Simulation summary

Q: What does DFT-r2SCAN give for O_i near the SiO2/4H-SiC(11-20) interface (0.0 Å inside a-SiO2 from interface 1, Si coordination number 3 (q = +2) and 2 (q = -2)) (remark: one site in one model; one charge is only metastable; the defect moves or rebonds away from this site; the same calculation in HSE06 missed its lab check)?
A: The thermodynamic transition level ε(0/-1) relative to the 4H-SiC valence band maximum is 2.78 eV.